Calculated properties

melt-quenched amorphous germanium-antimony-selenium-sulfur (30 at.% Ge, 21 at.% Sb, 26 at.% Se and 23 at.% S); r2SCAN+rVV10 (remark: a learned potential made the glass; its conductivities tend to be high); minimum thermal conductivity at 300 K (Cahill-Pohl model): 0.34 W/m-K; high-temperature limit of the Cahill-Pohl minimum thermal conductivity: 0.35 W/m-K; longitudinal sound speed cL: 2.72 km/s; shear-wave velocity VS: 1.52 km/s
melt-quenched amorphous SiC0.099 (ρ = 2.411 g/cm³); r2SCAN+rVV10 (remark: a learned potential made the glass); minimum thermal conductivity at 300 K (Cahill-Pohl model): 1.1 W/m-K; high-temperature limit of the Cahill-Pohl minimum thermal conductivity: 1.4 W/m-K; longitudinal sound speed cL: 7.95 km/s; shear-wave velocity VS: 4.64 km/s